{"compound": "hydrogen transfer from adsorbed HCHO to the Si-terminated HfSi(210) surface (b < c < a setting) to form adsorbed HCO", "method": "r²SCAN+rVV10//rev-vdW-DF2", "remark": "not checked against measurements", "ΔEr (each adsorbed species calculated separately) [eV]": 0.25}
{"compound": "(2×1) Si(100) with one chlorine atom chemisorbed on each atom of the surface dimers", "system": "etch step (*Si)2(*SiCl)SiCl → the surface without it + SiCl2(g) (SiCl2 leaving, with its neighbour's Cl; doped with P; P in place of a subsurface Si, two bonds from the site), lateral cell size: 1.18 nm²", "method": "rev-vdW-DF2//r²SCAN+rVV10", "remark": "r2SCAN+rVV10 missed its lab check on desorption; a state is metallic, and so sensitive to the k-mesh; for the first to leave a perfect terrace; for very heavy doping, and the dopant's effect is uncertain by about 0.1 eV", "reaction energy ΔE with the products at infinite separation [eV]": 4.30}
{"compound": "(101) face of α-cristobalite (SiO2) bearing 4.9 single silanols (≡Si–OH) per square nanometre", "system": "reaction O-ZrI3* + H2O → O-ZrI2(OH)* + HI (co-reactant's ligand exchange; following O-H* + ZrI4 → O-ZrI3* + HI; the grafted Zr is bonded to one O and one OH of the surface), computational cell spanning 1.63 nm^2", "method": "HSE06-D3(BJ)//r²SCAN+rVV10", "remark": "not checked against measurements", "E_rxn (non-interacting reactants to non-interacting products) [eV]": 0.30, "reaction energy ΔEr before product desorption, referenced to the separated reactants [eV]": -0.28, "volatile by-product desorption energy [eV]": 0.57}
{"compound": "decomposition of adsorbed Al(CH3CH(CH2)CH3)Cl2 to adsorbed AlCl2 and CH3CH(CH2)CH3 on aluminum-terminated NiAl(100)", "method": "optB88-vdW//rev-vdW-DF2", "remark": "this method puts whole depositions too far uphill", "ΔEr (each adsorbed species calculated separately) [eV]": 0.12}
{"compound": "CH3CH(CH3)NCHCH* → CH3CH(CH3)N* + C2H2* on Al-terminated Ni2Al3(10-11)", "method": "rev-vdW-DF2", "remark": "not checked against measurements", "ΔEr (each adsorbed species calculated separately) [eV]": -0.52}
{"compound": "fragmentation of surface-bound Ni(PF3)3 into Ni(PF3)2 and PF3 adsorbates on NiSi(010) (Ni and Si in the terminating layer, unit cell edges b < a < c)", "method": "rev-vdW-DF2", "remark": "this method puts whole depositions too far uphill; the surface itself rearranges", "ΔEr (each adsorbed species calculated separately) [eV]": -0.53}
{"compound": "the reaction Ir(CH2CHCH2)(CO)2* → Ir(CO)2* + CH2CHCH2* on Ir(100)", "method": "RPBE//rev-vdW-DF2", "remark": "this method puts whole depositions too far uphill", "ΔEr (each adsorbed species calculated separately) [eV]": -0.48}
{"compound": "reaction Ti(N(CH3)2)2Cl2* + SiCl3* → Ti(N(CH3)2)2Cl* + SiCl4* on Si/Ti-terminated Ti5Si3(0001)", "method": "r²SCAN+rVV10//rev-vdW-DF2", "remark": "this method puts whole depositions too far uphill; run without spin, with rev-vdW-DF2's change with spin added; the program warned about an electronic state", "ΔEr (each adsorbed species calculated separately) [eV]": 1.27}
{"compound": "the reaction CCN* → CN* + C* on Al/Co-terminated CoAl(110)", "method": "r²SCAN+rVV10//rev-vdW-DF2", "remark": "not checked against measurements; the slab's lower magnetic state isn't used", "ΔEr (each adsorbed species calculated separately) [eV]": -1.06}
{"compound": "H2O* dissociation to OH* and H* on Ru(0001) with 1.9 preadsorbed methylcyclopentadienyl groups per nm²", "system": "periodic surface cell of 1.59 square nanometres", "method": "rev-vdW-DF2", "remark": "not checked against measurements", "ΔEr (each adsorbed species calculated separately) [eV]": -0.66}
{"compound": "Si0.5Ge0.5(100)-(2×1), with one H on each dimer atom", "system": "etch step (*Ge)GeH3 → *GeH + GeH2(g) (GeH2 leaving; once the site has reacted with 2 H2), 1.22 nm² cell", "method": "HSE06-D3(BJ)//r²SCAN+rVV10 with a CCSD(T) cluster correction", "remark": "r2SCAN+rVV10 missed its lab check on desorption; may include the relief of strain in an etched pit; one random arrangement of the alloy", "reaction energy ΔE with the products at infinite separation [eV]": 2.12}
{"compound": "cyclo[CH2CH2CH2CHCH]* + * → cyclo[CH2CH2CHCHCH]* + H* over Pt(111)", "method": "r²SCAN+rVV10//rev-vdW-DF2", "remark": "not checked against measurements", "ΔEr (each adsorbed species calculated separately) [eV]": -0.31}
{"compound": "H-passivated AlN(0001), except at the reaction site", "system": "reaction C2H5* + H* → C2H6(g) (recombinative desorption) at two neighbouring top atoms (Al-C2H5 and Al-H), three out of four top-layer atoms carry H, 1.00 nm² simulation cell", "method": "RPBE//r²SCAN+rVV10", "remark": "not checked against measurements", "ΔE_rxn (separated products) [eV]": 1.64}
{"compound": "GeO2 in non-crystalline form", "system": "reaction Ge-O + NH3 → Ge-NH2 + H-O of one molecule with one Ge-O bond, one site chosen for a low-lying TS, d(Ge–O) = 1.77 Å, ∠Ge–O–Ge = 114°, 4 O on the attacked Ge, 2 Ge on the leaving O", "method": "r²SCAN on r²SCAN+rVV10 geometries", "remark": "the same calculation in r2SCAN+rVV10 missed its lab check on reaction energies; a learned potential made the glass", "product-state energy with the free molecule plus empty glass as the zero of energy (negative = more stable) [eV]": -0.47}
{"compound": "the reaction Zr(CH3)2Cp2* → Zr(CH3)Cp2* + CH3* on Al-terminated D023-ZrAl3(110)", "method": "RPBE//rev-vdW-DF2", "remark": "this method puts whole depositions too far uphill", "ΔEr (each adsorbed species calculated separately) [eV]": -0.49}
{"compound": "dissociation of Mo(cyclo[CCHCHCHCH])* into Mo* and cyclo[CCHCHCHCH]* on the Si-terminated Mo5Si3(110) surface", "method": "RPBE//rev-vdW-DF2", "remark": "this method puts whole depositions too far uphill", "ΔEr (each adsorbed species calculated separately) [eV]": 1.47}
{"compound": "reaction Ti(CH3CH(CH3)O)3* → Ti(CH3CH(CH3)O)2* + CH3CH(CH3)O* on Si/Ti-terminated C54-TiSi2(131) (axes a < b < c)", "method": "optB88-vdW//rev-vdW-DF2", "remark": "this method puts whole depositions too far uphill", "ΔEr (each adsorbed species calculated separately) [eV]": 0.28}
{"compound": "loss of one H atom from adsorbed CH3CHCH2 to the Rh(100) surface, leaving CH3CHCH* and H*", "method": "r²SCAN+rVV10//rev-vdW-DF2", "remark": "not checked against measurements", "ΔEr (each adsorbed species calculated separately) [eV]": -0.27}
{"compound": "the reaction H2O* + Br* → HBr* + OH* on Mo/Si-terminated tetragonal MoSi2(110)", "method": "optB88-vdW//rev-vdW-DF2", "remark": "not checked against measurements", "ΔEr (each adsorbed species calculated separately) [eV]": 0.89}
{"compound": "WO3 in non-crystalline form", "system": "reaction W-O + HCl → W-Cl + H-O of one molecule with one W-O bond, for one 1.76 Å W–O bond selected for low product energy, attacked W coordinated by 5 O, leaving O by 2 W, W–O–W angle 126°", "method": "r²SCAN+rVV10", "remark": "this method missed its lab check on reaction energies; a learned potential made the glass; its cells are open ones, with large voids; the search is unsure in glasses with a metal; the molecule splits at another bond first", "product-state energy with the free molecule plus empty glass as the zero of energy (negative = more stable) [eV]": -1.27}
{"compound": "4H-SiC(0001):H (1 H per top Si)", "system": "etch step (*C)3Si• + ClF3(g) → (*C)3SiF + ClF2(g) (the dangling bond taking F from ClF3), lateral cell size: 0.98 nm²", "method": "r²SCAN+rVV10", "remark": "not checked against measurements; a state is metallic, and so sensitive to the k-mesh; on the hexagonally stacked one of this polytype's two terraces", "reaction energy before product desorption (relative to isolated reactants) [eV]": -4.85}
{"compound": "reaction HfH(cyclo[CCHCHCHCH])Cp(NH)Cl* → HfHCp(NH)Cl* + cyclo[CCHCHCHCH]* on Hf/N-terminated HfN(100)", "method": "optB88-vdW//rev-vdW-DF2", "remark": "this method puts whole depositions too far uphill", "ΔEr (each adsorbed species calculated separately) [eV]": 0.58}
{"compound": "otherwise H-capped (2×2) InN(0001) bearing adatoms of nitrogen", "system": "reaction C2H5* + H* → C2H6(g) (recombinative desorption) at an adatom and the nearest rest atom (N-C2H5 and In-H), 1.30 nm² simulation cell", "method": "RPBE//r²SCAN+rVV10", "remark": "not checked against measurements; a structure isn't fully relaxed", "ΔE_rxn (separated products) [eV]": 1.00, "energy of desorption of the gaseous product [eV]": -0.11}
{"compound": "reaction HCO* → CO* + H* on Si-terminated ZrSi2(021) (axes c < a < b)", "method": "rev-vdW-DF2", "remark": "not checked against measurements", "ΔEr (each adsorbed species calculated separately) [eV]": -0.09}
{"compound": "dissociation of Mo(NH2)(CO)4* into Mo(NH2)(CO)3* and CO* on Mo/N-terminated β-Mo2N(001)", "method": "RPBE//rev-vdW-DF2", "remark": "this method puts whole depositions too far uphill; a ligand is bound by another atom than usual", "ΔEr (each adsorbed species calculated separately) [eV]": 0.37}
{"compound": "GeSe in non-crystalline form", "system": "reaction Ge-Ge + HF → Ge-F + H-Ge of one molecule with one Ge-Ge bond, one bond, 2.62 Å, low-TS site, attacked Ge: 2 Se, 2 Ge, leaving Ge: 1 Se, 2 Ge, at 81° and 101° to the bond", "method": "rev-vdW-DF2 on r²SCAN+rVV10 geometries", "remark": "the same calculation in r2SCAN+rVV10 missed its lab check on reaction energies; a learned potential made the glass; other bonds change too", "product-state energy with the free molecule plus empty glass as the zero of energy (negative = more stable) [eV]": 0.79}
{"compound": "β-Si3N4(0001) with 6.0 NH2 and 6.0 NH per nm²", "system": "reaction Ta-N-H* + Si2Cl6 → Ta-N-Si(SiCl3)Cl2* + HCl (next cycle's ligand exchange; following N-H* + TaCl5 → N-TaCl4* + HCl and then N-TaCl4* + NH3 → N-TaCl3(NH2)* + HCl and then N-TaCl3(NH2)* + NH3 → N-TaCl2(NH2)2* + HCl and then N-TaCl2(NH2)2* + NH3 → N-TaCl(NH2)3* + HCl and then N-TaCl(NH2)3* + NH3 → N-Ta(NH2)4* + HCl; the grafted Ta is bonded to one NH of the surface; SiCl3 = trichlorosilyl), 1.50 nm² cell", "method": "HSE06-D3(BJ)//r²SCAN+rVV10", "remark": "not checked against measurements; other bonds change too", "E_rxn (non-interacting reactants to non-interacting products) [eV]": -0.54, "reaction energy ΔEr before product desorption, referenced to the separated reactants [eV]": -1.61, "volatile by-product desorption energy [eV]": 1.08}
{"compound": "surface reaction AlCl3* + CuCl* → AlCl4* + Cu* on an Al/Cu-terminated η2-CuAl(001) slab in the b < c < a axis setting", "method": "optB88-vdW//rev-vdW-DF2", "remark": "this method puts whole depositions too far uphill", "ΔEr (each adsorbed species calculated separately) [eV]": 0.47}
{"compound": "otherwise uncovered germanium (001) surface with 2×1 periodicity", "system": "reaction SnH2* → SnH* + H* (decomposition of an adsorbed fragment; the group's H moves to a surface Ge atom that is two bonds from its site) bridging the two atoms of one dimer (Ge and Ge), 2.56 nm² simulation cell", "method": "r²SCAN+rVV10", "remark": "not checked against measurements", "reaction energy (ΔE_rxn) [eV]": -0.98}
{"compound": "otherwise uncovered germanium (001) surface with 2×1 periodicity", "system": "reaction CH3* + H* → CH4(g) (recombinative desorption) at the two atoms of one dimer (Ge-CH3 and Sn-H), 2.56 nm² simulation cell", "method": "RPBE//r²SCAN+rVV10", "remark": "not checked against measurements; the surface rearranged as it relaxed", "ΔE_rxn (separated products) [eV]": -0.18, "reaction energy ΔE before by-product desorption, products adsorbed [eV]": -0.07, "energy of desorption of the gaseous product [eV]": -0.11}
{"compound": "reaction Cu(CF3C(O)CC(CF3)O)(cod)* → Cu(cod)* + CF3C(O)CC(CF3)O* on Al/Cu-terminated θ-CuAl2(101)", "system": "cod: 1,5-cyclooctadiene", "method": "r²SCAN+rVV10//rev-vdW-DF2", "remark": "this method puts whole depositions too far uphill", "ΔEr (each adsorbed species calculated separately) [eV]": -1.06}
{"compound": "the reaction Al(C2H5)3Cl* → Al(C2H5)2Cl* + C2H5* on Al/Ru-terminated RuAl(110)", "method": "optB88-vdW//rev-vdW-DF2", "remark": "this method puts whole depositions too far uphill; a bond is so stretched that an adsorbate may be little more than its pieces", "ΔEr (each adsorbed species calculated separately) [eV]": -1.17}